formula; system; theory; remark; energy of the transition state less that on the clean surface, both relative to the gas [eV]
reaction MoO2(acac)2* → MoO2(CH3C(O)CHC(CH2)O)(acac)* + H* on Mo(321) precovered with 5.4 Si per nm²; 1.67 nm² cell, acac: acetylacetonate; r2SCAN+rVV10//rev-vdW-DF2; "the same calculation in rev-vdW-DF2 missed its lab check on clean surfaces' barriers; the clean surface was searched harder than the layer; it binds differently on the clean surface"; 3.50
reaction Ru(hfac)2(CO)2* → Ru(hfac)(CO)2* + hfac* on Ru(0001) precovered with 15.7 Zn per nm²; 1.59 nm² cell, hfac: hexafluoroacetylacetonate; rev-vdW-DF2; "this method missed its lab check on clean surfaces' barriers; the clean surface was searched harder than the layer; DFT didn't follow the whole path; it binds differently on the clean surface; the clean surface's value is doubtful"; 2.95
conversion of adsorbed Ir(acac)3 into adsorbed Ir(acac)2 plus adsorbed acac on Ir(111) covered beforehand with 3.7 CO per nm²; 1.61 nm² cell, acac: acetylacetonate; r2SCAN+rVV10//rev-vdW-DF2; "the same calculation in rev-vdW-DF2 missed its lab check on clean surfaces' barriers; the clean surface was searched harder than the layer; DFT didn't follow the whole path; the clean surface's value is doubtful"; 0.48
the reaction Rh(EtCp)(chd)* → Rh(EtCp)* + chd* on Rh(111) precovered with 10.2 H per nm²; 1.57 nm² cell, chd: 1,3-cyclohexadiene; r2SCAN+rVV10//rev-vdW-DF2; "the same calculation in rev-vdW-DF2 missed its lab check on clean surfaces' barriers; the energy of spin polarization is rev-vdW-DF2's; DFT didn't follow the whole path; the slab's lower magnetic state isn't used; it binds differently on the clean surface"; 0.22
reaction SiH3CH3* → CH3* + SiH3* on Co/Si-terminated CoSi(100) precovered with 3.2 Me-amd per nm²; 1.56 nm² cell, Me-amd: N,N'-dimethylacetamidinate; optB88-vdW//rev-vdW-DF2; "the same calculation in rev-vdW-DF2 missed its lab check on clean surfaces' barriers; the layer has a lower arrangement that the search missed; the clean surface was searched harder than the layer; the clean surface's cell may differ in width; the clean surface's value is doubtful"; 1.13